Calculated properties

Task: estimate the TASK result for Al2CaTe4 [P4/nbm] (biaxially strained by +1% in the (001) plane).
Answer: computed bandgap 2.72 eV

Q: What does GW (G0W0 from HSE06) give for NaPt2Se3 [R-3m]?
A: The computed bandgap is 1.75 eV.

Q: What does HSE06 give for HgPb3Te4 [Cmmm]?
A: The computed bandgap is 0.00 eV.

Q: What does vdW-DF-cx give for AlIn2As2P [Cm]?
A: The computed bandgap is 0.54 eV.